crystal & system & theory & remark & result \\
\hline
clean MgO(100) & etch step HBr(g) → Br (on 1 Mg) + H (on 1 O) (HBr splitting its H-Br bond, starting over Mg and O), 1.41 nm² surface cell & RPBE//r2SCAN+rVV10 & not checked against measurements & reaction energy from the separated reactants to the product -0.92 eV \\
amorphous Al$_{2}$O$_{3}$ surface with an OH density of 7.2 nm⁻² & reaction [C4H12NSi]* + Mo(cht)(CO)3 → [C4H12NSi]Mo(cht)(CO)2* + CO (Mo(cht)(CO)3 = tricarbonyl(cycloheptatriene)molybdenum) at a full inhibitor layer of bis(dimethylamino)dimethylsilane (bound by SiMe2(NMe2)2 + H* → SiC4H12N* + C2H7N; 1.8 per nm²), 1.11 nm² supercell & r2SCAN+rVV10 & not checked against measurements; one patch of a glass that a learned potential made; the slab has a lower form & ΔE$_{rxn}$ (separated reactants → adsorbed products) 0.89 eV; net reaction energy with reactants and products at infinite separation 1.09 eV \\
amorphous SiO$_{2}$ surface with an OH density of 4.1 nm⁻² & reaction O-[C4H12NSi]* + Hf(OtBu)4 → O-Hf(OtBu)3* + [C4H12NSi]OtBu (Hf(OtBu)4 = tetrakis(tert-butoxo)hafnium) at a full inhibitor layer of bis(dimethylamino)dimethylsilane (bound by SiMe2(NMe2)2 + H* → SiC4H12N* + C2H7N; 2.1 per nm²), less one molecule per cell,, 1.45 nm² supercell & ωB97M-V//r2SCAN+rVV10 & not checked against measurements; one patch of a glass that a learned potential made; the reference layer relaxed to a lower form; the slab has a lower form & ΔE$_{rxn}$ (separated reactants → adsorbed products) -0.57 eV; net reaction energy with reactants and products at infinite separation 0.10 eV \\
the reaction CHCHCH* → C2H2* + CH* on Al-terminated θ-CuAl2(001) & - & RPBE//rev-vdW-DF2 & not checked against measurements & reaction energy relative to isolated adsorbed species, without coadsorbate interactions 0.09 eV \\
reaction Co(tmeda)Cl2* → Co(CH3N(CH3)CH2CHN(CH3)CH3)Cl2* + H* on Si-terminated CoSi2(111) & tmeda: tetramethylethylenediamine & optB88-vdW//rev-vdW-DF2 & this method puts whole depositions too far uphill; a bond is so stretched that an adsorbate may be little more than its pieces & reaction energy relative to isolated adsorbed species, without coadsorbate interactions -0.38 eV \\
Cl loss from SiCl$_{3}$OH* to give SiCl$_{2}$OH* and Cl* on the Si-terminated (10$\bar{1}$1) facet of hexagonal-phase MoSi$_{2}$ & - & r2SCAN+rVV10//rev-vdW-DF2 & not checked against measurements & reaction energy relative to isolated adsorbed species, without coadsorbate interactions -1.24 eV \\
reaction Ta(N(CH3)2)(NH)* + H* → Ta(NH)* + HN(CH3)2* on N-terminated ε-TaN(10-11) & - & optB88-vdW//rev-vdW-DF2 & this method puts whole depositions too far uphill & reaction energy relative to isolated adsorbed species, without coadsorbate interactions 1.03 eV \\
mono-H-terminated Si(100)-(2×1) (one H bonded to each dimer atom) & etch step H(g) → H (on the site's own Si), with the surface's Ge-Si parted (the first reaction of H• near the Si-Si dimer bond of (*Ge)(*Si)(*SiH)SiH; Ge in place of one of the site's Si neighbours), 1.18 nm² surface cell & HSE06-D3(BJ)//r2SCAN+rVV10 with a CCSD(T) cluster correction & not checked against measurements & reaction energy from the separated reactants to the product -1.04 eV \\
C$_{2}$H$_{2}$(ads) → 2 CH(ads) on Ir(211) & - & RPBE//rev-vdW-DF2 & not checked against measurements & reaction energy relative to isolated adsorbed species, without coadsorbate interactions -0.35 eV \\
dissociation of SiH$_{2}$OC(CF$_{3}$)(CHC(CF$_{3}$)(O))* into hfac* and SiH$_{2}$* on the Cu(111) surface & hfac: hexafluoroacetylacetonate & optB88-vdW//rev-vdW-DF2 & not checked against measurements & reaction energy relative to isolated adsorbed species, without coadsorbate interactions 0.65 eV \\
Ti(NH$_{2}$)F(ads) → Ti(NH)F(ads) + H(ads) on TiN(100) with mixed N/Ti termination & - & optB88-vdW//rev-vdW-DF2 & this method puts whole depositions too far uphill & reaction energy relative to isolated adsorbed species, without coadsorbate interactions 0.62 eV \\
wurtzite CoO(0001) with 5.7 bridging OH per nm² (a model of cobalt's native oxide) & reaction O-H* + Ru(EtCp)2 → O-Ru(EtCp)* + EtCpH (Ru(EtCp)2 = bis(ethylcyclopentadienyl)ruthenium) at a full inhibitor layer of acetylacetone (enol) (bound by Hacac + OH* → C5H7O2* + H2O; 2.8 per nm²), less one molecule per cell,, 1.40 nm² cell & HSE06-D3(BJ)//r2SCAN+rVV10 & not checked against measurements; other bonds change too & ΔE$_{rxn}$ (separated reactants → adsorbed products) 1.80 eV; net reaction energy with reactants and products at infinite separation 2.71 eV \\
the reaction SiBr3CH3* → SiBr3* + CH3* on Si-terminated C49-TiSi2(021) (axes a < c < b) & - & RPBE//rev-vdW-DF2 & not checked against measurements & reaction energy relative to isolated adsorbed species, without coadsorbate interactions -0.20 eV \\
otherwise clean GaN(10-10), strained by +3.0% in its plane & reaction CH3* + H* → CH4(g) (recombinative desorption) at two bonded surface atoms (Ga-CH3 and N-H), 1.40 nm² cell & RPBE//r2SCAN+rVV10 & not checked against measurements & reaction energy including product desorption 1.07 eV; surface reaction energy excluding product desorption 1.18 eV; energy cost of desorbing the gaseous product from the surface -0.11 eV \\
amorphous Ta$_{2}$O$_{5}$ surface with an OH density of 4.7 nm⁻² & reaction O-H* + Hf(OtBu)4 → O-Hf(OtBu)3* + tBuOH (Hf(OtBu)4 = tetrakis(tert-butoxo)hafnium), 1.27 nm² supercell & rev-vdW-DF2//r2SCAN+rVV10 & not checked against measurements; one patch of a glass that a learned potential made; the slab has a lower form & ΔE$_{rxn}$ (separated reactants → adsorbed products) -1.95 eV; net reaction energy with reactants and products at infinite separation -1.13 eV; reaction energy for desorption of the gaseous product 0.82 eV \\
the reaction CoCp(CO)* → Co(CO)* + (Cp)* on Co/Si-terminated CoSi(100) & - & r2SCAN+rVV10//rev-vdW-DF2 & this method puts whole depositions too far uphill; the energy of spin polarization is rev-vdW-DF2's; the slab's lower magnetic state isn't used & reaction energy relative to isolated adsorbed species, without coadsorbate interactions 1.12 eV \\
Mo(NH$_{3}$)Cl* dissociation to Mo(NH$_{3}$)* and Cl* on the Mo/N termination of β-Mo$_{2}$N(001) & - & r2SCAN+rVV10//rev-vdW-DF2 & this method puts whole depositions too far uphill & reaction energy relative to isolated adsorbed species, without coadsorbate interactions 0.32 eV \\
chlorine abstraction from adsorbed Al(CH$_{3}$CH(CH$_{2}$)CH$_{3}$)3Cl by the aluminum-terminated (110) face of gamma-TiAl to leave Al(CH$_{3}$CH(CH$_{2}$)CH$_{3}$)3 and Cl on the surface & - & RPBE//rev-vdW-DF2 & this method puts whole depositions too far uphill & reaction energy relative to isolated adsorbed species, without coadsorbate interactions 0.35 eV \\
HCO* → CH* + O* on Rh(211) & - & r2SCAN+rVV10//rev-vdW-DF2 & not checked against measurements; the slab's lower magnetic state isn't used & reaction energy relative to isolated adsorbed species, without coadsorbate interactions -0.35 eV \\
*SiHBr$_{2}$ → *SiBr$_{2}$ + *H on t-WSi$_{2}$(112) (tetragonal phase, Si-terminated) & - & optB88-vdW//rev-vdW-DF2 & not checked against measurements & reaction energy relative to isolated adsorbed species, without coadsorbate interactions -0.29 eV \\
elementary step CH$_{3}$CCHCCH$_{2}$* + * → CH$_{2}$CCHCCH$_{2}$* + H* on RuAl(100) with Al termination & - & rev-vdW-DF2 & not checked against measurements & reaction energy relative to isolated adsorbed species, without coadsorbate interactions 0.61 eV \\
surface step CHCHCHCHC* + O* → CCHCHCHC* + OH* on the (0001) face of ruthenium & - & optB88-vdW//rev-vdW-DF2 & not checked against measurements & reaction energy relative to isolated adsorbed species, without coadsorbate interactions 0.29 eV \\
Ge(100)-(2×1), with one Cl on each dimer atom & etch step (*Ge)2GeCl2 → the surface without it + GeCl2(g) (GeCl2 leaving; once the site has reacted with 1 Cl2), 1.28 nm² cell & r2SCAN+rVV10 & this method missed its lab check on desorption; includes the strain of a crowded layer & net reaction energy after product desorption 0.99 eV; desorption energy of the gaseous reaction product 0.34 eV \\
surface step MoHOCl$_{3}$* + H* → MoOCl$_{3}$* + H$_{2}$* on the (110) face of molybdenum & - & r2SCAN+rVV10//rev-vdW-DF2 & this method puts whole depositions too far uphill & reaction energy relative to isolated adsorbed species, without coadsorbate interactions 0.52 eV \\
Ta(110) + 3.3 Cl nm⁻² (terrace) & etch step *TaCl3 + *Cl → TaCl4(g) (the Ta is an adatom, and takes Cl from the terrace), 1.23 nm² surface cell & rev-vdW-DF2//r2SCAN+rVV10 & not checked against measurements; its electronic state is in doubt & reaction energy excluding product desorption 0.86 eV \\
amorphous HfO$_{2}$ surface with an OH density of 6.7 nm⁻² & reaction [C4H9S]* + Hf(NEtMe)4 → NEtMe* + [C4H9S]Hf(NEtMe)3 (Hf(NEtMe)4 = tetrakis(ethylmethylamido)hafnium) at a full inhibitor layer of butanethiol (bound by BuSH + OH* → C4H9S* + H2O; 3.3 per nm²), less one molecule per cell,, 1.19 nm² supercell & rev-vdW-DF2//r2SCAN+rVV10 & not checked against measurements; one patch of a glass that a learned potential made & ΔE$_{rxn}$ (separated reactants → adsorbed products) 0.50 eV \\
hydroxylated rutile SnO2(110), with 4.7 terminal OH and 4.7 bridging OH per nm² & reaction OH* + BuSH → SBu* + H2O (BuSH = butanethiol), 1.29 nm² supercell & rev-vdW-DF2//r2SCAN+rVV10 & not checked against measurements; sensitive to the slab's thickness & ΔE$_{rxn}$ (separated reactants → adsorbed products) -0.67 eV; net reaction energy with reactants and products at infinite separation -0.15 eV; reaction energy for desorption of the gaseous product 0.52 eV \\
clean Co(0001) & reaction Ru(tmm)(CO)3 → Ru(tmm)(CO)2* + CO* (Ru(tmm)(CO)3 = tricarbonyl(trimethylenemethane)ruthenium) at a full inhibitor layer of 3-hexyne (bound by hexyne → C6H9* + ½ H2; 3.4 per nm²), 1.47 nm² supercell & r2SCAN+rVV10 & not checked against measurements & ΔE$_{rxn}$ (separated reactants → adsorbed products) -0.26 eV \\
the reaction Al(C2H5)I* → AlI* + C2H5* on Al-terminated Al3Ta(110) & - & r2SCAN+rVV10//rev-vdW-DF2 & this method puts whole depositions too far uphill; the surface itself rearranges & reaction energy relative to isolated adsorbed species, without coadsorbate interactions 0.74 eV \\
surface reaction SiF_ads → F_ads + Si_ads on the Si termination of IrSi(011) (unit cell with b < a < c) & - & r2SCAN+rVV10//rev-vdW-DF2 & not checked against measurements & reaction energy relative to isolated adsorbed species, without coadsorbate interactions -0.22 eV \\
amorphous Zr2Al2O7 & reaction Al-O + HF → Al-F + H-O of one molecule with one Al-O bond, at one 1.78 Å bond picked as typical, with the attacked Al bonded to 5 O, and the leaving O to 2 Al and 1 Zr at angles of 95° and 136° to the bond & r2SCAN on r2SCAN+rVV10 geometries & the same calculation in r2SCAN+rVV10 missed its lab check on reaction energies; a learned potential made the glass; other bonds change too; the search is unsure in glasses with a metal; the molecule falls apart with no barrier; the attacked bond doesn't fully break; includes a lasting rearrangement of the glass & net reaction energy E$_{rxn}$ (reference: molecule in vacuum and empty glass matrix, negative values favorable) -0.25 eV \\
clean Ge(001)-2×1 & reaction C (adatom) + Ge (top layer) → C (top layer) + Ge (adatom) (an adatom's exchange into the top layer), 2.56 nm² cell & r2SCAN+rVV10 & not checked against measurements & energy of reaction -0.79 eV \\